{"formula": "tetragonal PbTiO3", "sg": "#99", "case": "point defect Er_Ti, 1 in 8", "xc": "HSE06", "computed energy of the lowest unoccupied state relative to the highest occupied state [eV]": 0.000}
{"formula": "In8PAs3Sb4", "sg": "#160", "case": "neutral point defect Sb_As (site 2 of 3), 48-atom cell", "xc": "HSE06", "remark": "doubtful: the k-mesh, or the interpolation on it, may be too coarse", "computed energy of the lowest unoccupied state relative to the highest occupied state [eV]": 0.058}